Computed values

At the DD-RSH-CAM level, gallium substituting for zirconium in PZO in Pbam, No. 55 (remark: this charge state isn't settled) shows a d_min(Ga–O), q = +3 of 1.84 Å, a gallium displacement from the lattice site in the +3 charge state of 0.41 Å, a d_min(Ga–O), q = -1 of 1.88 Å and a gallium displacement from the lattice site in the -1 charge state of 0.16 Å.